Simulation summary

Calculations on a (111) slab in vacuum with 5 cation layers cut from bulk rhombohedral HfO<sub>2</sub> (space group R3) (indexed on a 5.1 × 5.1 × 5.1 Å cell, with 1 × (OH⁻ added on the positive face and H⁺ added on the negative face) per 44 Å² cell, faces named by its polarization as cut) with r2SCAN+rVV10 (remark: not checked against measurements; the film left that phase as it relaxed, and what it became depends on the search) yield an excess stress per face along the cell's 7.13 Å edge (positive if tensile) of 4.18 N/m, an excess stress per face perpendicular to the cell's 7.13 Å edge (positive if tensile) of -2.52 N/m and a magnitude of the shear excess stress per face along the cell's 7.13 Å edge of 0.04 N/m.